Simulation summary

Crystal; System; Theory; Remark; C_Q (e²qQ/h) of ¹⁷O [MHz]
a-InGaZnO4 (cooling rate 3 K/ps); "O atom (bonded to 1 In, 1 Ga and 1 Zn; 3.28 Å from the defect) at an O vacancy holding one H (charge -1; as H on metal; the missing O was bonded to 1 In, 1 Ga and 2 Zn; nearest metals Zn at 1.6 Å, Zn at 1.9 Å, Ga at 2.2 Å, In at 2.6 Å and Ga at 3.0 Å)"; HSE06 on r2SCAN geometries; "such values missed their lab check; a learned potential made the glass; metals trap two of the electrons, and in HSE06 such forms are almost never as stable as charge +1"; 3.59